Calculated properties

Within optB86b-vdW, the (110) surface of Ba2SrCl6 [Immm] (8.2 Å film) (remark: doubtful: it includes the strain energy of another functional's geometry) is found to have a surface energy per unit area of 0.31 J m⁻².
Within GGA-PBEsol, a Mg dopant on a Co site (Mg<sub>Co</sub>) (12-fold site) in antiperovskite Co<sub>4</sub>N (12.5% Mg substitution) is found to have a density of electronic states g(E) within roughly 0.4 eV on either side of the Fermi level of 0.944 states/eV per atom, a near-E<sub>F</sub> spin polarization of -48.55 %, a net spin magnetic moment per cell of 9.196 μB and a largest atomic spin magnetic moment of 1.946 μB.
LaCoRhPt<sub>3</sub> [Imma] was studied in GGA-PBEsol (remark: not the ground state), where its VRH Poisson's ratio equals 0.317, its isotropic aggregate V<sub>P</sub> equals 4.452 km s⁻¹, its transverse elastic wave velocity in the polycrystal equals 2.305 km s⁻¹ and its Θ<sub>D</sub> (elastic) equals 298.0 K.
A S dopant on a Cl site (S<sub>Cl</sub>) (1-fold site) in Rb<sub>2</sub>PdHg<sub>2</sub>Cl<sub>8</sub> [C2/m] (sublattice concentration 1/16) was studied in SevenNet-l3i5+D3(BJ) (machine-learned potential), where its ΔE<sub>sub</sub> equals 1.60 eV.